Cu(100) (clean surface), ordered monolayer of the sulfonic acid C18H38O3S (R-SO3H → RSO3* + ½ H2, R = octadecyl), 4.51 molecules per nm², 2 per cell / BEEF-vdW on rev-vdW-DF2 geometries (remark: not checked against measurements) / grafting energy per molecule from the vapour onto the ungrafted surface (favourable when negative) -2.37 eV / work function of the unfunctionalized surface 4.73 eV
Ag(111) (clean surface), ordered monolayer of the thiol C8H18S (R-SH → RS* + ½ H2, R = octyl), 5.56 molecules per nm², 2 per cell / BEEF-vdW on rev-vdW-DF2 geometries (remark: not checked against measurements; without the metal adatoms that real thiolates bind) / grafting energy per molecule from the vapour onto the ungrafted surface (favourable when negative) -0.76 eV
(001) face of bare monoclinic HfO$_2$, ordered monolayer of the thiol C11H24OS (R-SH → RS* + H*, R = 11-hydroxyundecyl, H* on a surface anion), 2.53 molecules per nm², 2 per cell / r2SCAN+rVV10 on rev-vdW-DF2 geometries (remark: not checked against measurements; includes a rearrangement of the surface) / grafting energy per molecule from the vapour onto the ungrafted surface (favourable when negative) -2.69 eV
clean TiN(100) surface, ordered monolayer of the amine C6H7N (R-NH2 → RNH2*, R = phenyl), 4.48 molecules per nm², 2 per cell / r2SCAN+rVV10 on rev-vdW-DF2 geometries (remark: not checked against measurements) / grafting energy per molecule from the vapour onto the ungrafted surface (favourable when negative) -1.16 eV / work function of the unfunctionalized surface 2.79 eV
bare monoclinic ZrO2(-111), ordered monolayer of the thiol C2H6S (R-SH → RS* + H*, R = ethyl, H* on a surface anion), 2.25 molecules per nm², 1 per cell / optB88-vdW on rev-vdW-DF2 geometries (remark: not checked against measurements) / grafting energy per molecule from the vapour onto the ungrafted surface (favourable when negative) -1.61 eV
bare α-Al2O3(0001), ordered monolayer of the thiol C10H5F17S (R-SH → RS* + H*, R = 1H,1H,2H,2H-perfluorodecyl, H* on a surface anion), 3.41 molecules per nm², 2 per cell / BEEF-vdW on rev-vdW-DF2 geometries (remark: not checked against measurements) / grafting energy per molecule from the vapour onto the ungrafted surface (favourable when negative) -1.93 eV
Mo(110) (clean surface), ordered monolayer of the phosphonic acid C8H19O3P (R-PO(OH)2 → RPO3* + H2, R = octyl), 4.09 molecules per nm², 2 per cell / r2SCAN+rVV10 on rev-vdW-DF2 geometries (remark: not checked against measurements) / grafting energy per molecule from the vapour onto the ungrafted surface (favourable when negative) -4.01 eV / work function of the unfunctionalized surface 4.77 eV
Co(0001) (clean surface), ordered monolayer of the phosphonic acid C12H27O3P (R-PO(OH)2 → RPO3H* + ½ H2, R = dodecyl), 3.81 molecules per nm², 1 per cell / r2SCAN+rVV10 on rev-vdW-DF2 geometries (remark: not checked against measurements) / grafting energy per molecule from the vapour onto the ungrafted surface (favourable when negative) -2.82 eV / work function of the unfunctionalized surface 5.12 eV
bare anatase TiO2(101), ordered monolayer of the carboxylic acid C13H26O2 (R-COOH → RCOO* + H*, R = dodecyl, H* on a surface anion), 3.45 molecules per nm², 2 per cell / BEEF-vdW on rev-vdW-DF2 geometries (remark: not checked against measurements) / grafting energy per molecule from the vapour onto the ungrafted surface (favourable when negative) -1.66 eV
bare Ru(0001), ordered monolayer of the thiol C11H24S (R-SH → RS* + ½ H2, R = undecyl), 3.97 molecules per nm², 1 per cell / BEEF-vdW on rev-vdW-DF2 geometries (remark: not checked against measurements) / grafting energy per molecule from the vapour onto the ungrafted surface (favourable when negative) -2.44 eV / work function of the unfunctionalized surface 5.23 eV
W(110) (clean surface), ordered monolayer of the amine C6H7N (R-NH2 → RNH2*, R = phenyl), 3.54 molecules per nm², 1 per cell / BEEF-vdW on rev-vdW-DF2 geometries (remark: not checked against measurements) / grafting energy per molecule from the vapour onto the ungrafted surface (favourable when negative) -0.88 eV / work function of the unfunctionalized surface 5.06 eV
Si(111), with one H on each top Si atom, ordered monolayer of the alkyne C10H18 (Si-H* + R-C≡CH → Si-CH=CHR*, R = octyl), 5.21 molecules per nm², 2 per cell / optB88-vdW on rev-vdW-DF2 geometries (remark: not checked against measurements) / grafting energy per molecule from the vapour onto the ungrafted surface (favourable when negative) -2.52 eV
clean Cu$_2$O(111) surface, ordered monolayer of the amine C10H6F17N (R-NH2 → RNH2*, R = 1H,1H,2H,2H-perfluorodecyl), 3.23 molecules per nm², 1 per cell / BEEF-vdW on rev-vdW-DF2 geometries (remark: not checked against measurements; a non-stoichiometric surface may be more stable; includes a rearrangement of the surface) / grafting energy per molecule from the vapour onto the ungrafted surface (favourable when negative) -2.28 eV
hydroxylated α-cristobalite SiO$_2$(101) with 4.9 OH/nm² as single silanols, ordered monolayer of the aminosilane C11H19NSi (O-H* + R-SiMe2(NMe2) → O-SiMe2R* + HNMe2, R = benzyl), 2.45 molecules per nm², 2 per cell / r2SCAN+rVV10 on rev-vdW-DF2 geometries (remark: not checked against measurements) / grafting energy per molecule from the vapour onto the ungrafted surface (favourable when negative) -1.17 eV
Ta(110) (clean surface), ordered monolayer of the phosphonic acid C8H19O3P (R-PO(OH)2 → RPO3H* + ½ H2, R = octyl), 4.35 molecules per nm², 1 per cell / BEEF-vdW on rev-vdW-DF2 geometries (remark: not checked against measurements) / grafting energy per molecule from the vapour onto the ungrafted surface (favourable when negative) -3.25 eV / work function of the unfunctionalized surface 5.01 eV
(001) face of bare monoclinic WO$_3$, ordered monolayer of the sulfonic acid C4H10O3S (R-SO3H → RSO3* + H*, R = butyl, H* on a surface anion), 1.84 molecules per nm², 1 per cell / rev-vdW-DF2 (remark: not checked against measurements; protons moved, so the layer isn't quite the equation's product) / grafting energy per molecule from the vapour onto the ungrafted surface (favourable when negative) -1.65 eV / reaction energy per unit area relative to the uncoated surface and gas-phase molecules (negative = favorable) -3.0 eV/nm²